Computed values

According to r2SCAN, RhZnAl4 (I41/amd) has a field gradient Vzz (Al) of -1.69 ×10²¹ V/m², a field gradient's asymmetry (Al) of 0.88, a quadrupole coupling size (Al) of 6.00 MHz and a highest NQR line (Al) of 1.62 MHz.

According to r2SCAN, BaAuAlGe2 (I4mm) has a field gradient Vzz (Ba) of 3.96 ×10²¹ V/m², a field gradient's asymmetry (Ba) of 0.00, a quadrupole coupling size (Ba) of 22.6 MHz, a highest NQR line (Ba) of 11.3 MHz, a field gradient Vzz (Al) of -1.37 ×10²¹ V/m² and a field gradient's asymmetry (Al) of 0.00.

According to r2SCAN, LaYCo2Ga2 (P-3m1) has a field gradient Vzz (Co) of 6.88 ×10²¹ V/m², a field gradient's asymmetry (Co) of 0.02, a quadrupole coupling size (Co) of 69.8 MHz, a highest NQR line (Co) of 15.0 MHz, a field gradient Vzz (Ga) of 12.4 ×10²¹ V/m² and a field gradient's asymmetry (Ga) of 0.31.

According to r2SCAN, Pd7GaGe2 (I4/mmm) has a field gradient Vzz (Ga) of -1.09 ×10²¹ V/m², a field gradient's asymmetry (Ga) of 0.00, a quadrupole coupling size (Ga) of 4.50 MHz, a highest NQR line (Ga) of 2.25 MHz, a field gradient Vzz (Ge) of -0.90 ×10²¹ V/m² and a field gradient's asymmetry (Ge) of 0.00.